F12Li2TiW (R-3m, #166), ε_biax = +1.5% in the (0001) plane | PBE+D3(BJ) | out-of-plane strain ε⊥ for the (0001) orientation: -0.950 %
W4S5Se3 (P3m1), -1% biaxial strain in the (0001) plane | PBE+D3(BJ) | out-of-plane strain ε⊥ for the (0001) orientation: 0.361 %
ZrTa4W3C8 (R3m), -2.4% biaxial strain in the (0001) plane | DFT-PBEsol | out-of-plane strain ε⊥ for the (0001) orientation: 2.136 %
InN5Sc3Y (R3m, #160), ε_biax = +2.4% in the (0001) plane | DFT-PBEsol | out-of-plane strain ε⊥ for the (0001) orientation: -1.247 %
Hf2Zr3TaN6 (P3m1), -4.5% biaxial strain in the (0001) plane | DFT-r2SCAN | out-of-plane strain ε⊥ for the (0001) orientation: 2.529 %
ScAl2N3 (P3m1), -1% biaxial strain in the (0001) plane | DFT-PBEsol | out-of-plane strain ε⊥ for the (0001) orientation: 0.490 %
Cu2O4SnZn (P-3m1, #164), ε_biax = -1.6% in the (0001) plane | DFT-PBEsol | out-of-plane strain ε⊥ for the (0001) orientation: 1.123 %
GaAlN2 (P3m1), -0.8% biaxial strain in the (0001) plane | DFT-PBE | out-of-plane strain ε⊥ for the (0001) orientation: 0.376 %
Ti2Mo5CrN8 (P3m1), +3% biaxial strain in the (0001) plane | DFT-PBE | out-of-plane strain ε⊥ for the (0001) orientation: -1.619 %
Bi2FeO6Ru (R3, #146), ε_biax = -1% in the (0001) plane | DFT-PBEsol | out-of-plane strain ε⊥ for the (0001) orientation: 2.002 %
Ti4Co7Ge3Si3 (R3m), -2% biaxial strain in the (0001) plane | DFT-r2SCAN | out-of-plane strain ε⊥ for the (0001) orientation: 1.191 %
C2N3Ti5 (R-3m, #166), ε_biax = -1% in the (0001) plane | DFT-PBEsol | out-of-plane strain ε⊥ for the (0001) orientation: 0.578 %
berlinite (AlPO4) (P3121), +0.8% biaxial strain in the (0001) plane | DFT-PBEsol | out-of-plane strain ε⊥ for the (0001) orientation: -0.245 %
HgZn3S2Te2 (P3m1), -3% biaxial strain in the (0001) plane | DFT-PBEsol | out-of-plane strain ε⊥ for the (0001) orientation: 2.030 %
HfN5Ti2Zr2 (R-3m, #166), ε_biax = -0.8% in the (0001) plane | DFT-PBEsol | out-of-plane strain ε⊥ for the (0001) orientation: 0.624 %
4H-Ge (P63/mmc), +3% biaxial strain in the (0001) plane | DFT-PBEsol | out-of-plane strain ε⊥ for the (0001) orientation: -1.127 %
CdSe5Zn4 (R3m, #160), ε_biax = -1.5% in the (0001) plane | DFT-PBEsol | out-of-plane strain ε⊥ for the (0001) orientation: 1.071 %
CdMn3Te4 (R3m), +0.8% biaxial strain in the (0001) plane | DFT-PBE | out-of-plane strain ε⊥ for the (0001) orientation: -0.741 %
Ga2TeSe (R3m), +1% biaxial strain in the (0001) plane | PBE+D3(BJ) | out-of-plane strain ε⊥ for the (0001) orientation: -0.732 %
α-magnesium chloride (R-3m, #166), ε_biax = +2.4% in the (0001) plane | PBE+D3(BJ) | out-of-plane strain ε⊥ for the (0001) orientation: -1.575 %
Nb3O9Pb2Sn (P-3m1, #164), ε_biax = -0.8% in the (0001) plane | DFT-r2SCAN | out-of-plane strain ε⊥ for the (0001) orientation: 1.392 %
Mo4SSe4Te3 (P3m1, #156), ε_biax = +2% in the (0001) plane | PBE+D3(BJ) | out-of-plane strain ε⊥ for the (0001) orientation: -0.884 %
As3In4Sb (P3m1, #156), ε_biax = +1.6% in the (0001) plane | DFT-PBEsol | out-of-plane strain ε⊥ for the (0001) orientation: -0.973 %
C4Nb3Zr (R-3m, #166), ε_biax = +3% in the (0001) plane | DFT-PBE | out-of-plane strain ε⊥ for the (0001) orientation: -1.901 %
Ni3PbS2Sn (R-3m, #166), ε_biax = +1% in the (0001) plane | DFT-PBE | out-of-plane strain ε⊥ for the (0001) orientation: -1.121 %
wurtzite zinc sulfide, ε_biax = -1% in the (0001) plane | DFT-PBE | out-of-plane strain ε⊥ for the (0001) orientation: 0.583 %
MgCo6Ge3Si3 (P-6m2), -1.2% biaxial strain in the (0001) plane | DFT-PBE | out-of-plane strain ε⊥ for the (0001) orientation: 0.515 %
beta-silicon nitride (P6_3/m, #176), ε_biax = -1.6% in the (0001) plane | DFT-PBEsol | out-of-plane strain ε⊥ for the (0001) orientation: 0.745 %
NiAs-type nickel antimonide, ε_biax = +1.5% in the (0001) plane | DFT-PBE | out-of-plane strain ε⊥ for the (0001) orientation: -1.249 %
AlGaSb2 (R3m, #160), ε_biax = +2% in the (0001) plane | DFT-PBEsol | out-of-plane strain ε⊥ for the (0001) orientation: -1.057 %
NiO (R-3m), +3% biaxial strain in the (0001) plane | DFT-PBE | out-of-plane strain ε⊥ for the (0001) orientation: -3.578 %
barium cadmium tantalate (P-3m1, #164), ε_biax = -0.75% in the (0001) plane | DFT-PBE | out-of-plane strain ε⊥ for the (0001) orientation: 0.603 %